Relaxed structures from a DFT study of SiHCl2 adsorbed on Co/Si-terminated CoSi(100) precovered with 8.5 Cl per nm²

They can include metastable forms and reference structures, such as a clean host or a free molecule. Learned potentials proposed many of the starting structures, and made any amorphous part.

A slab (Cl12Co48HSi49), relaxed in rev-vdW-DF2 with the first 48 atoms held:
110
Lattice="12.4992 0 0 -3.1248 9.3744 0 0 0 25" pbc="T T F"
Co 0 2.219 6
Co 6.25 2.219 6
Co 3.125 5.344 6
Co 9.374 5.344 6
Co 0 8.469 6
Co 6.25 8.469 6
Si 0.983 0 6.055
Si 7.232 0 6.055
Si 4.107 3.125 6.055
Si 10.357 3.125 6.055
Si 0.983 6.25 6.055
Si 7.232 6.25 6.055
Si 4.687 0.58 6.874
Si 10.937 0.58 6.874
Co 2.468 1.562 6.929
Co 8.718 1.562 6.929
Si 1.562 3.704 6.874
Si 7.812 3.704 6.874
Co -0.657 4.687 6.929
Co 5.593 4.687 6.929
Si -1.562 6.829 6.874
Si 4.687 6.829 6.874
Co 2.468 7.812 6.929
Co 8.718 7.812 6.929
Co 4.687 2.468 8.21
Co 10.937 2.468 8.21
Co 1.562 5.593 8.21
Co 7.812 5.593 8.21
Co -1.562 8.718 8.21
Co 4.687 8.718 8.21
Si 0.58 1.562 8.264
Si 6.829 1.562 8.264
Si 3.704 4.687 8.264
Si 9.954 4.687 8.264
Si 0.58 7.812 8.264
Si 6.829 7.812 8.264
Co 5.344 0 9.139
Co 11.594 0 9.139
Si 3.125 0.983 9.084
Si 9.374 0.983 9.084
Co 2.219 3.125 9.139
Co 8.469 3.125 9.139
Si 0 4.107 9.084
Si 6.25 4.107 9.084
Co -0.906 6.25 9.139
Co 5.344 6.25 9.139
Si 3.125 7.232 9.084
Si 9.374 7.232 9.084
Co 0.012 2.23 10.415
Co 6.24 2.218 10.418
Co 9.403 5.342 10.396
Co 3.141 5.36 10.413
Co 0.024 8.474 10.411
Co 6.24 8.46 10.419
Si 0.982 0.009 10.47
Si 10.364 3.114 10.486
Si 0.993 6.236 10.493
Si 7.242 6.244 10.457
Si 4.103 9.36 10.499
Si 4.097 3.12 10.555
Si 4.668 0.582 11.338
Co 8.754 1.548 11.268
Si 7.844 3.688 11.291
Co -0.651 4.668 11.316
Si -1.54 6.795 11.28
Si 4.719 6.779 11.311
Co 8.749 7.774 11.301
Si 10.885 0.543 11.362
Co 2.507 1.539 11.352
Si 1.581 3.657 11.376
Co 5.592 4.645 11.357
Co 2.444 7.802 11.409
Co 7.895 5.613 12.521
Co -1.558 8.674 12.533
Si 6.94 1.544 12.648
Co 10.996 2.484 12.604
Co 1.584 5.546 12.592
Co 4.65 8.653 12.632
Si 0.585 1.499 12.7
Co 4.805 2.46 12.749
Si 6.858 7.81 12.7
Si 10.002 4.673 12.839
Si 0.537 7.774 12.798
Si 3.722 4.609 13.111
Co 8.569 3.043 13.435
Co 8.478 9.303 13.448
Si 6.471 4.109 13.529
Co 5.437 6.129 13.469
Co -0.895 6.155 13.53
Si 3.231 7.024 13.467
Si 9.499 7.126 13.535
Co 2.13 9.361 13.5
Co 2.165 2.983 13.61
Si -0.013 4.111 13.588
Si 2.973 0.776 13.739
Si 10.002 1.369 14.376
Cl 5.197 9.354 14.753
Cl 5.319 1.606 14.976
Cl 0.529 2.936 15.345
Cl 3.378 4.066 15.293
Cl 2.47 7.78 15.32
Cl 7.548 3.595 15.388
Cl 8.666 8.047 15.36
Cl 5.679 6.371 15.614
Cl 2.53 0.444 15.783
Si -0.958 6.198 15.825
H -1.276 7.571 16.282
Cl 10.292 1.642 16.429
Cl 10.036 5.049 16.683
Cl 0.692 5.722 17.014

A slab (Cl10Co48Si48), relaxed in rev-vdW-DF2 with the first 48 atoms held:
106
Lattice="12.4992 0 0 -3.1248 9.3744 0 0 0 25" pbc="T T F"
Co 0 2.219 6
Co 6.25 2.219 6
Co 3.125 5.344 6
Co 9.374 5.344 6
Co 0 8.469 6
Co 6.25 8.469 6
Si 0.983 0 6.055
Si 7.232 0 6.055
Si 4.107 3.125 6.055
Si 10.357 3.125 6.055
Si 0.983 6.25 6.055
Si 7.232 6.25 6.055
Si 4.687 0.58 6.874
Si 10.937 0.58 6.874
Co 2.468 1.562 6.929
Co 8.718 1.562 6.929
Si 1.562 3.704 6.874
Si 7.812 3.704 6.874
Co -0.657 4.687 6.929
Co 5.593 4.687 6.929
Si -1.562 6.829 6.874
Si 4.687 6.829 6.874
Co 2.468 7.812 6.929
Co 8.718 7.812 6.929
Co 4.687 2.468 8.21
Co 10.937 2.468 8.21
Co 1.562 5.593 8.21
Co 7.812 5.593 8.21
Co -1.562 8.718 8.21
Co 4.687 8.718 8.21
Si 0.58 1.562 8.264
Si 6.829 1.562 8.264
Si 3.704 4.687 8.264
Si 9.954 4.687 8.264
Si 0.58 7.812 8.264
Si 6.829 7.812 8.264
Co 5.344 0 9.139
Co 11.594 0 9.139
Si 3.125 0.983 9.084
Si 9.374 0.983 9.084
Co 2.219 3.125 9.139
Co 8.469 3.125 9.139
Si 0 4.107 9.084
Si 6.25 4.107 9.084
Co -0.906 6.25 9.139
Co 5.344 6.25 9.139
Si 3.125 7.232 9.084
Si 9.374 7.232 9.084
Co 0.009 2.217 10.422
Co 6.244 2.205 10.427
Co 9.396 5.336 10.396
Co 3.154 5.353 10.422
Co 0.021 8.488 10.416
Co 6.235 8.462 10.428
Si 0.975 0.017 10.471
Si 4.109 3.095 10.536
Si 10.367 3.096 10.484
Si 7.238 6.247 10.452
Si 0.994 6.255 10.468
Si 4.104 9.356 10.523
Co 8.756 1.542 11.285
Si 1.581 3.656 11.317
Si 7.834 3.678 11.291
Co -0.636 4.642 11.317
Co 5.606 4.645 11.324
Si -1.545 6.796 11.281
Si 4.722 6.792 11.319
Co 8.73 7.777 11.3
Si 10.889 0.541 11.38
Si 4.679 0.597 11.363
Co 2.514 1.536 11.366
Co 2.452 7.821 11.411
Co 1.578 5.57 12.531
Co 7.862 5.609 12.519
Co -1.582 8.703 12.522
Co 11.015 2.491 12.623
Si 6.944 1.533 12.684
Si 9.965 4.675 12.72
Si 0.522 7.812 12.749
Si 6.834 7.776 12.723
Co 4.637 8.63 12.693
Si 0.59 1.512 12.774
Co 4.807 2.505 12.769
Si 3.7 4.628 12.798
Co 8.57 3.048 13.439
Co -0.915 6.179 13.409
Co 5.248 0.013 13.535
Co 2.197 3.023 13.523
Si 0.099 4.049 13.543
Co 5.368 6.065 13.496
Si 3.183 7.017 13.508
Si 9.482 7.131 13.515
Co 8.473 9.29 13.46
Si 6.477 4.084 13.558
Si 2.951 0.796 13.771
Si 10.007 1.388 14.368
Cl 5.24 9.329 14.86
Cl 5.203 1.657 15.032
Cl 7.659 3.622 15.432
Cl -0.636 5.008 15.401
Cl 2.35 7.673 15.367
Cl 8.657 7.949 15.385
Cl 2.475 3.599 15.586
Cl 2.395 0.163 15.708
Cl 5.336 6.072 15.658
Cl 10.547 1.83 16.334
